Calculated properties

1. LuOI [P4/ncc]: r²SCAN+rVV10 magnetic moment 0.0 μB/atom
2. TaNa₃O₄ [Pmn2₁]: r²SCAN magnetic moment 0.0 μB/atom